| compound | space group | system | theory | mean distance to the nearest neighbour [Å] | shortest distance from Au to its first shell of neighbours [Å] | longest distance from Au to its first shell of neighbours [Å] |
|---|---|---|---|---|---|---|
| hexagonal AuSrSb | No. 187 | uniaxial strain ∥ [11-20]: +1.6%, transverse dimensions constant | DFT-r2SCAN | 2.982 | 2.734 | 2.745 |